* MgZnSi2As4 (#82): DFT-r2SCAN mass density 4.12 g/cm^3, E_hull (compound itself excluded from the hull) 14 meV/atom, E_coh 3.34 eV/atom
* La7Pt5 (#12): DFT-r2SCAN mass density 9.07 g/cm^3, E_hull (compound itself excluded from the hull) 20 meV/atom, E_coh 5.74 eV/atom, density of states at the Fermi level 0.75 per eV per atom
* Cu2Al2TeS3 (C2): DFT-r2SCAN mass density 4.13 g/cm^3, E_hull (compound itself excluded from the hull) 46 meV/atom, E_coh 4.05 eV/atom
* CuHg2GaS4 (#82): r²SCAN+rVV10 mass density 6.35 g/cm^3, E_hull (compound itself excluded from the hull) 20 meV/atom, E_coh 3.08 eV/atom
* YCuS2 (#194): DFT-r2SCAN mass density 3.53 g/cm^3, E_hull (compound itself excluded from the hull) 88 meV/atom, E_coh 5.00 eV/atom
* ThRh2In2 (Cmc21): DFT-r2SCAN mass density 10.45 g/cm^3, E_hull (compound itself excluded from the hull) 7 meV/atom, E_coh 5.03 eV/atom, density of states at the Fermi level 0.42 per eV per atom
* Fe2Rh5Ge (#55): DFT-r2SCAN mass density 10.66 g/cm^3, E_hull (compound itself excluded from the hull) -2 meV/atom, E_coh 5.35 eV/atom, density of states at the Fermi level 0.41 per eV per atom
* antifluorite Rb2O: r²SCAN+rVV10 mass density 4.14 g/cm^3, E_hull (compound itself excluded from the hull) -153 meV/atom, E_coh 2.63 eV/atom; vs expt.: density = 4 g/cm³ (cubic, 298 K), cohesive energy = 2.58 eV per atom (heats of formation)
* Ca2Pt2Ag (Immm): DFT-r2SCAN mass density 8.90 g/cm^3, E_hull (compound itself excluded from the hull) -32 meV/atom, E_coh 4.50 eV/atom, density of states at the Fermi level 0.31 per eV per atom
* Y2Ga3 (#63): DFT-r2SCAN mass density 5.81 g/cm^3, E_hull (compound itself excluded from the hull) 0 meV/atom, E_coh 4.12 eV/atom, density of states at the Fermi level 0.42 per eV per atom
* wurtzite GaP (P63mc): r²SCAN+rVV10 mass density 4.16 g/cm^3, E_hull (compound itself excluded from the hull) 10 meV/atom, E_coh 3.79 eV/atom; vs expt.: GaP (F-43m): cohesive energy = 3.56 eV per atom; GaP (cubic -43m, F-43m): density = 4130 kg/m³
* Pb4Hf3TeO13 (#160): DFT-r2SCAN mass density 9.22 g/cm^3, E_hull (compound itself excluded from the hull) -11 meV/atom, E_coh 5.68 eV/atom
* Ag3InGa2Se6 (#82): DFT-r2SCAN mass density 5.62 g/cm^3, E_hull (compound itself excluded from the hull) 1 meV/atom, E_coh 3.19 eV/atom
* Sc3Zn2Al (#65): r²SCAN+rVV10 mass density 4.36 g/cm^3, E_hull (compound itself excluded from the hull) 0 meV/atom, E_coh 3.73 eV/atom, density of states at the Fermi level 0.79 per eV per atom
* Ni2GaSbO6 (#146): r²SCAN+U mass density 6.52 g/cm^3, E_hull (compound itself excluded from the hull) 34 meV/atom
* Cu4MnTe4 (#12): DFT-r2SCAN mass density 6.74 g/cm^3, E_hull (compound itself excluded from the hull) 48 meV/atom, E_coh 3.25 eV/atom, density of states at the Fermi level 0.43 per eV per atom